r2SCAN on HSE06 geometries run on rutile SnO2 (P42/mnm), vacancy of Sn, charge -3, spin 1/2, about C1 symmetry, nucleus: Sn with 6 O at 1.96 to 2.11 Å, 3.84 Å from the atom with the most spin (remark: the isotropic part lacks core polarization) finished: ¹¹⁹Sn isotropic hyperfine parameter = 28.4 MHz, ¹¹⁹Sn dipolar hyperfine coupling T (A∥ = a_iso + 2T) = -0.45 MHz
HSE06 run on quartz (O2Si) (P3_221), C incorporated on the O sublattice adjacent to Sn incorporated on the Si sublattice, charge -1, spin 1/2, about C1 symmetry, nucleus: Sn with 3 O at 1.96 Å and 1 C at 2.02 Å, part of the defect, 2.02 Å from the atom with the most spin (remark: the isotropic part lacks core polarization) finished: ¹¹⁹Sn isotropic hyperfine parameter = 686 MHz, ¹¹⁹Sn dipolar hyperfine coupling T (A∥ = a_iso + 2T) = -33.3 MHz
r2SCAN on HSE06 geometries run on anatase O2Ti, Sn incorporated on the Ti sublattice, charge +1, spin 1/2, about C2v symmetry, nucleus: Sn with 6 O at 2.00 to 2.19 Å, part of the defect, 2.19 Å from the atom with the most spin (remark: the isotropic part lacks core polarization) finished: ¹¹⁹Sn isotropic hyperfine parameter = 142 MHz, ¹¹⁹Sn dipolar hyperfine coupling T (A∥ = a_iso + 2T) = 5.05 MHz